First-principles data

| formula | symmetry | system | functional | remark | result | lab value |
|---|---|---|---|---|---|---|
| LiAlSn2O6 | No. 146 | - | r²SCAN | - | average electronic part of the relative permittivity 3.732; n∞ (orientational average) 1.932; birefringence Δn (ne − no) -0.009 | - |
| Hf2SnPbO8 | No. 5 | - | r²SCAN | - | average electronic part of the relative permittivity 5.166; n∞ (orientational average) 2.273 | - |
| BaSnSSe | No. 25 | - | GGA-PBEsol | doubtful | average electronic part of the relative permittivity 12.34; n∞ (orientational average) 3.513 | - |
| Na4BaBi2 | R-3m | - | r²SCAN | doubtful | average electronic part of the relative permittivity 9.755; n∞ (orientational average) 3.123 | - |
| Cd8S6TeSe | No. 6 | - | GGA-PBEsol | doubtful | average electronic part of the relative permittivity 6.824; n∞ (orientational average) 2.612 | - |
| MgIn2SeSTe2 | No. 1 | - | r²SCAN | - | average electronic part of the relative permittivity 6.412; n∞ (orientational average) 2.532 | - |
| Cu2ZnCl4 | No. 121 | - | EV93 | - | average electronic part of the relative permittivity 3.625; n∞ (orientational average) 1.904 | - |
| NaCd2GaS4 | No. 121 | - | N12 | - | average electronic part of the relative permittivity 4.993; n∞ (orientational average) 2.235; birefringence Δn (ne − no) -0.018 | - |
| PbS | P21/m | at 1.5 GPa | r²SCAN | doubtful | average electronic part of the relative permittivity 9.216; n∞ (orientational average) 3.036 | PbS (Fm-3m) at ambient pressure: electronic permittivity 17.2 (298 K), refractive index 4.2 (at 1900 nm, 298 K) |
| K2Li4AsSb | No. 25 | - | GGA-PBEsol | doubtful | average electronic part of the relative permittivity 6.638; average lattice thermal conductivity at room temperature 1.593 W/mK; mean phonon thermal conductivity κph at room temperature, excluding phonon-isotope scattering 1.608 W/mK; n∞ (orientational average) 2.576 | - |
| MgZn3Te3Se | No. 38 | - | AK13 | - | average electronic part of the relative permittivity 6.012; n∞ (orientational average) 2.452 | - |
| Mg2SiTeSe3 | No. 8 | - | HLE16 | - | average electronic part of the relative permittivity 4.212; n∞ (orientational average) 2.052 | - |
| Na2Ag2Cl3Br | No. 123 | - | AM05 | - | average electronic part of the relative permittivity 3.974; n∞ (orientational average) 1.994 | - |
| Ti2Pt2GePb | No. 160 | - | r²SCAN | doubtful | average electronic part of the relative permittivity 20.01; n∞ (orientational average) 4.473 | - |
| Lu4SiGe3O14 | No. 166 | - | r2SCAN+D3(BJ) | - | average electronic part of the relative permittivity 4.022; n∞ (orientational average) 2.006; birefringence Δn (ne − no) 0.016 | - |
| Li2InAlSeS3 | No. 1 | - | r²SCAN | - | average electronic part of the relative permittivity 4.500; n∞ (orientational average) 2.121 | - |
| BeMgSi2P4 | No. 82 | - | GGA-PBEsol | doubtful | average electronic part of the relative permittivity 9.542; average lattice thermal conductivity at room temperature 29.82 W/mK; κ_lat ⊥ c at room temperature 30.48 W/mK; phonon thermal conductivity along the c-axis at room temperature 28.50 W/mK; mean phonon thermal conductivity κph at room temperature, excluding phonon-isotope scattering 30.51 W/mK; n∞ (orientational average) 3.089 | - |
| CsICl2 | No. 194 | - | r²SCAN | - | average electronic part of the relative permittivity 2.350; n∞ (orientational average) 1.533; birefringence Δn (ne − no) 0.365 | CsICl2 (R-3m): refractive index 1.611 (at 589 nm, in the basal plane) |
| HgZn3S3Se | No. 156 | - | GGA-PBEsol | doubtful | average electronic part of the relative permittivity 7.410; average lattice thermal conductivity at room temperature 3.457 W/mK; κ_lat ⊥ c at room temperature 4.327 W/mK; phonon thermal conductivity along the c-axis at room temperature 1.715 W/mK; mean phonon thermal conductivity κph at room temperature, excluding phonon-isotope scattering 3.577 W/mK; n∞ (orientational average) 2.722 | - |
| Mg6SSe2Te3 | No. 6 | -2.4% biaxial strain in the (100) plane | r2SCAN+D3(BJ)-ATM | - | average electronic part of the relative permittivity 4.654; n∞ (orientational average) 2.157 | - |
| CuPN2 | No. 122 | -1.2% uniaxial strain along [001] | r2SCAN+D4 | - | average electronic part of the relative permittivity 6.052; n∞ (orientational average) 2.460; birefringence Δn (ne − no) -0.038 | - |
| MgCdF4 | No. 109 | - | r2SCAN+D4 | - | average electronic part of the relative permittivity 2.206; n∞ (orientational average) 1.485; birefringence Δn (ne − no) 0.027 | - |
| Li3H3I2ClBr3 | No. 8 | +0.5% biaxial strain in the (001) plane | r2SCAN+D3(BJ)-ATM | - | average electronic part of the relative permittivity 2.797; n∞ (orientational average) 1.673 | - |
| BaZrN2 | No. 129 | at 16 GPa | GGA-PBEsol | doubtful: two programs disagree under PBEsol | average electronic part of the relative permittivity 9.176; n∞ (orientational average) 3.029 | - |
| MgAl2Se2S2 | P2 | - | r²SCAN | - | average electronic part of the relative permittivity 4.569; n∞ (orientational average) 2.138 | - |
| 2H-BaNiO3 | P63/mmc | +3% biaxial strain in the (0001) plane | DFT-LDA | doubtful | average electronic part of the relative permittivity 5.979; n∞ (orientational average) 2.445 | - |
| Mg2Cd3S5 | No. 8 | - | GGA-PBEsol | - | average electronic part of the relative permittivity 5.286; n∞ (orientational average) 2.299 | - |
| Ca4BiTeSBr | No. 119 | - | r²SCAN | - | average electronic part of the relative permittivity 6.111; n∞ (orientational average) 2.472 | - |
| GeSe2 | No. 122 | +1.5% biaxial strain in the (110) plane | r2SCAN+D3(BJ)-ATM | - | average electronic part of the relative permittivity 6.462; n∞ (orientational average) 2.542 | unstrained GeSe2 (phase not stated): refractive index 3.32 (at 589 nm, greatest principal value) |
| B2CS | No. 122 | - | GGA-PBEsol | doubtful | average electronic part of the relative permittivity 7.880; n∞ (orientational average) 2.807 | - |
| Tl2HfCl2Br4 | No. 12 | - | GGA-PBEsol | - | average electronic part of the relative permittivity 4.527; n∞ (orientational average) 2.128 | - |
| Al7PAs5Sb | No. 160 | - | GGA-PBEsol | doubtful | average electronic part of the relative permittivity 9.758; average lattice thermal conductivity at room temperature 29.78 W/mK; κ_lat ⊥ c at room temperature 35.23 W/mK; phonon thermal conductivity along the c-axis at room temperature 18.88 W/mK; mean phonon thermal conductivity κph at room temperature, excluding phonon-isotope scattering 29.96 W/mK; n∞ (orientational average) 3.124 | - |